First-principles data

formula	functional	remark	result
Ti/Mg(0001) (single adatom)	transition-state theory on PBEsol with r2SCAN+rVV10's prefactor	the same calculation in r2SCAN+rVV10 missed its lab check on barriers; only a scale, as the barrier is under 3 kT	rate per path of hopping in the easiest direction (25 °C) 4.3e+11 s⁻¹; rate per path of hopping in the easiest direction (100 °C) 5.9e+11 s⁻¹; rate per path of hopping in the easiest direction (250 °C) 8.5e+11 s⁻¹; rate per path of hopping in the easiest direction (400 °C) 1e+12 s⁻¹
Co/Ru(10-10) (single adatom)	transition-state theory on PBEsol	the same calculation in r2SCAN+rVV10 missed its lab check on barriers	rate per path of hopping in the easiest direction (25 °C) 880000 s⁻¹; rate per path of hopping in the easiest direction (100 °C) 2.2e+07 s⁻¹; rate per path of hopping in the easiest direction (250 °C) 8.6e+08 s⁻¹; rate per path of hopping in the easiest direction (400 °C) 6.6e+09 s⁻¹
lone Au atom adsorbed on Ir(111) with both in-plane lattice constants expanded by 1.5%	transition-state theory on RPBE with r2SCAN+rVV10's prefactor	not checked against measurements	rate per path of hopping in the easiest direction (25 °C) 4.3e+09 s⁻¹; rate per path of hopping in the easiest direction (100 °C) 1.3e+10 s⁻¹; rate per path of hopping in the easiest direction (250 °C) 4.9e+10 s⁻¹
Ag adatom on bare InAs(110)	transition-state theory on r2SCAN+rVV10	this method missed its lab check on barriers	rate per path of hopping in the easiest direction (25 °C) 2e+08 s⁻¹; rate per path of hopping in the easiest direction (100 °C) 1.2e+09 s⁻¹; rate per path of hopping in the easiest direction (250 °C) 9.2e+09 s⁻¹; rate per path of hopping in the easiest direction (400 °C) 2.8e+10 s⁻¹